compound	space group	case	method	remark	result
Zr₈C₂N	#12	-	r2SCAN+rVV10	-	heat of formation -0.71 eV/atom
W3Ga	Pmna	-	r2SCAN meta-GGA	-	calculated density 16.52 g/cc; energy relative to the most stable decomposition products 192 meV/atom; E_coh per atom 6.52 eV/atom; density of states at the Fermi energy 0.39 per eV per atom
Lu₄Ni₃Si₃I	#187	-	r2SCAN meta-GGA	-	mean atomic volume 19.2 A^3/atom
Na₆Th₇GeF₃₀	#148	-	r2SCAN meta-GGA	-	magnetic moment 0.00 Bohr magnetons per atom
Li7TlCo8C32O32	R3m	(10-11) surface, no spin	r2SCAN meta-GGA	may be polar	E_surf 0.22 J/m2
Ta-Fe-Ru-Al compound TaFeRuAl	#216	-	r2SCAN meta-GGA	-	magnetic moment 0.00 Bohr magnetons per atom
magnesium carbonate	#155	-	G₀W₀@r2SCAN	-	calculated E_g (G0W0) 9.09 eV
NaLi₂VSi₄O₁₂	#2	-	r2SCAN meta-GGA	-	modulus of elasticity in shear 33 GPa; Young's modulus E 84 GPa
2H-molybdenum sulfoselenide	-	-	r2SCAN+rVV10	-	modulus of elasticity in shear 38 GPa; Young's modulus E 92 GPa
CsPa3O2N4	P-3m1	(0001) surface	r2SCAN+rVV10	-	E_surf 0.58 J/m2
rubidium strontium tantalum oxide Rb₃Sr₂TaO₆	#12	-	DD-RSH-CAM with spin-orbit coupling	-	calculated lowest direct band-to-band transition energy minus band gap in DD-RSH-CAM 0.02 eV
scandium molybdenum silicide Sc₂MoSi₂	#12	-	r2SCAN meta-GGA	-	magnetic moment 0.00 Bohr magnetons per atom